crystal, space group, system, functional, remark, result
CaCu5-type YCu₅, -, "-1.5% biaxial strain in the (0001) plane, other dimensions held", optB88-vdW, -, "energy relative to the unstrained cell 5.764 meV/atom; mean in-plane stress, positive in tension -4.363 GPa"
Ba3CdTa2O9, P-3m1, +0.75% biaxial strain in the (0001) plane, PBE, -, "energy relative to the unstrained cell 1.122 meV/atom; mean in-plane stress, positive in tension 1.769 GPa"
pseudobrookite MgTi₂O₅, -, +0.5% biaxial strain in the (001) plane, PET-MAD-S 1.6+D3(BJ) (machine-learned potential), -, "energy relative to the unstrained cell 0.636 meV/atom; mean in-plane stress, positive in tension 1.785 GPa"
WZ InP, -, -0.8% uniaxial strain along [1-100], GFN1-xTB (tight binding), -, "energy relative to the unstrained cell 0.392 meV/atom; uniaxial stress, positive in tension -0.582 GPa"
ZnGeN2, P3m1, +2.25% biaxial strain in the (0001) plane, PBEsol, -, "energy relative to the unstrained cell 12.01 meV/atom; mean in-plane stress, positive in tension 7.317 GPa"
Ni3In2PBr, R3m, +2% biaxial strain in the (0001) plane, PET-OMat-S (machine-learned potential), -, "energy relative to the unstrained cell 5.017 meV/atom; mean in-plane stress, positive in tension 2.216 GPa"
MgCo₃Ni₃Sn₆, #35, +0.8% biaxial strain in the (001) plane, PET-OMat-S (machine-learned potential), -, "energy relative to the unstrained cell 1.387 meV/atom; mean in-plane stress, positive in tension 1.650 GPa"
Hf2SnSiO8, I-4m2, -1% biaxial strain in the (100) plane, PBE, -, "energy relative to the unstrained cell 3.418 meV/atom; mean in-plane stress, positive in tension -4.385 GPa"
ZrNbN₂, #141, +3% biaxial strain in the (001) plane, PET-OMAD-S (machine-learned potential), -, "energy relative to the unstrained cell 35.25 meV/atom; mean in-plane stress, positive in tension 15.79 GPa"
wurtzite CdSe, P63mc, -1.5% uniaxial strain along [0001], optB88-vdW, -, "energy relative to the unstrained cell 1.100 meV/atom; uniaxial stress, positive in tension -0.776 GPa"
YSc2N3, I4/mmm, +0.8% biaxial strain in the (001) plane, rev-vdW-DF2, -, "energy relative to the unstrained cell 1.916 meV/atom; mean in-plane stress, positive in tension 3.040 GPa"
MnO, #166, -3% biaxial strain in the (0001) plane, rigid-ion Morse (force field), doubtful, "energy relative to the unstrained cell 16.77 meV/atom; mean in-plane stress, positive in tension -8.577 GPa"